According to HSE06 on r2SCAN geometries, an O atom (bonded to 1 Ga and 2 Zn at 1.80 to 1.92 Å) in a-InGaZnO₄ cooled at a rate of 3 × 10¹² K/s (sample 2, generated by quenching, no defect introduced) (remark: such values missed their lab check; a learned potential made the glass) has an electric quadrupole coupling constant C_Q of the O-17 nucleus of 4.05 MHz.